First-principles data

| Crystal | Space group | Method | Result | experiment |
|---|---|---|---|---|
| HB3O5 | P21, monoclinic | PBE | volumetric mass density 2.99 g/cm3; atomisation energy per atom 6.12 eV/atom | - |
| Fe6SiP2 | P-6, hexagonal | PBE | volumetric mass density 6.95 g/cm3; atomisation energy per atom 4.96 eV/atom; electronic DOS g(E_F) 0.93 per eV per atom | - |
| Na3NbSe4 | Pmn21 | PBE | volumetric mass density 2.99 g/cm3; atomisation energy per atom 3.56 eV/atom | - |
| Ag3Cu2F7 | Cmmm | r2SCAN | volumetric mass density 6.38 g/cm3; atomisation energy per atom 3.35 eV/atom | - |
| Hg4SeF2 | Fmm2, orthorhombic | r2SCAN+D4 | volumetric mass density 9.99 g/cm3; decomposition energy ΔE_d (compound minus competing phases) 45 meV atom⁻¹ | - |
| K2WO4 (potassium tungstate) | C2/m, monoclinic | r2SCAN | volumetric mass density 4.23 g/cm3; decomposition energy ΔE_d (compound minus competing phases) -101 meV atom⁻¹ | density = 4.208 g/cm³ (monoclinic) |
| AgMn3O6 | P2/m, monoclinic | r2SCAN+U | volumetric mass density 4.84 g/cm3; decomposition energy ΔE_d (compound minus competing phases) 69 meV atom⁻¹ | - |
| KAgO | P63/mmc, hexagonal | r2SCAN | volumetric mass density 4.85 g/cm3; atomisation energy per atom 2.77 eV/atom; electronic DOS g(E_F) 0.027 per eV per atom | KAgO (tetragonal, I-4): density = 4.01 g/cm³ (directly measured density) |
| KBaFeO3 | Cmce, orthorhombic | r2SCAN+U | volumetric mass density 4.33 g/cm3; decomposition energy ΔE_d (compound minus competing phases) -51 meV atom⁻¹ | - |
| VCuAl | Imma | r2SCAN | volumetric mass density 5.96 g/cm3; atomisation energy per atom 4.20 eV/atom; electronic DOS g(E_F) 0.64 per eV per atom | - |
| CsLaCdTe3 | Cmcm, orthorhombic | r2SCAN+rVV10 | volumetric mass density 5.40 g/cm3; decomposition energy ΔE_d (compound minus competing phases) -20 meV atom⁻¹; atomisation energy per atom 3.68 eV/atom | density = 5.404 g/cm³ (orthorhombic, calculated from X-ray cell) |
| Y2Fe2Ni15 | R-3m, rhombohedral | PBE | volumetric mass density 8.03 g/cm3; decomposition energy ΔE_d (compound minus competing phases) 30 meV atom⁻¹; atomisation energy per atom 4.92 eV/atom; electronic DOS g(E_F) 1.14 per eV per atom | - |
| ScNi4B2 | I41/amd, tetragonal | r2SCAN | volumetric mass density 7.03 g/cm3; decomposition energy ΔE_d (compound minus competing phases) 34 meV atom⁻¹; atomisation energy per atom 5.48 eV/atom; electronic DOS g(E_F) 0.44 per eV per atom | - |
| U2BC | Cmcm | PBE | volumetric mass density 14.38 g/cm3; decomposition energy ΔE_d (compound minus competing phases) 120 meV atom⁻¹; atomisation energy per atom 6.89 eV/atom; electronic DOS g(E_F) 1.60 per eV per atom | - |
| Na2CuFeO4 | P21/m, monoclinic | r2SCAN | volumetric mass density 4.63 g/cm3; decomposition energy ΔE_d (compound minus competing phases) 50 meV atom⁻¹; atomisation energy per atom 4.19 eV/atom | - |
| ThMnNiGe2 | I-4m2, tetragonal | r2SCAN | volumetric mass density 9.17 g/cm3; decomposition energy ΔE_d (compound minus competing phases) 40 meV atom⁻¹; electronic DOS g(E_F) 0.44 per eV per atom | - |
| MgAc2ZrO6 | R-3, rhombohedral | r2SCAN | volumetric mass density 8.03 g/cm3; atomisation energy per atom 6.74 eV/atom | - |
| GeTe (germanium telluride) | Cmc21, orthorhombic | r2SCAN+rVV10 | volumetric mass density 5.85 g/cm3; atomisation energy per atom 3.30 eV/atom | GeTe (R3m): density = 6.14 g/cm³, cohesive energy = 589 kJ/mol, or 3.05 eV per atom (heats of formation) |
| BaSrRe2O6 | P4/mmm, tetragonal | r2SCAN | volumetric mass density 8.94 g/cm3; decomposition energy ΔE_d (compound minus competing phases) 53 meV atom⁻¹; atomisation energy per atom 5.90 eV/atom | - |
| LiNiSn | Cmcm, orthorhombic | r2SCAN | volumetric mass density 6.33 g/cm3; atomisation energy per atom 3.35 eV/atom; electronic DOS g(E_F) 0.468 per eV per atom | - |
| CeRhAs | P-6m2 | r2SCAN | volumetric mass density 8.73 g/cm3; atomisation energy per atom 5.32 eV/atom; electronic DOS g(E_F) 0.607 per eV per atom | - |
| CsVF3 | R-3m, rhombohedral | r2SCAN+rVV10 | volumetric mass density 4.94 g/cm3; atomisation energy per atom 4.79 eV/atom | - |
| RbCuHgF6 | Cccm | r2SCAN | volumetric mass density 5.31 g/cm3; decomposition energy ΔE_d (compound minus competing phases) 51 meV atom⁻¹; atomisation energy per atom 3.12 eV/atom | - |
| Na11Ni5O16 | Cm | r2SCAN+U | volumetric mass density 4.07 g/cm3; decomposition energy ΔE_d (compound minus competing phases) 90 meV atom⁻¹ | - |